* substitutional tin on an nickel site in a-Ni$_{50}$Zr$_{50}$, mean over sites: PBEsol on r2SCAN geometries (remark: not checked against measurements; a learned potential made the glass; some hops differ from the host atom's; only 2 sites gave a value; sites were chosen for an easy hop of the host's atom) dopant–vacancy pair binding energy, adjacent Ni vacancy, positive if attractive 0.43 eV
* substitutional hafnium on an nickel site in a-Ni$_{50}$Zr$_{50}$, mean over sites: PBEsol on r2SCAN geometries (remark: not checked against measurements; a learned potential made the glass; some hops differ from the host atom's; only 1 site gave a value; sites were chosen for an easy hop of the host's atom) dopant–vacancy pair binding energy, adjacent Ni vacancy, positive if attractive 0.04 eV